{"formula": "NbZr2CN2", "sg": "I4mm", "xc": "rMS-RPBEl", "remark": "doubtful: it includes the strain energy of another functional's geometry", "ΔHf [eV atom⁻¹]": -1.18}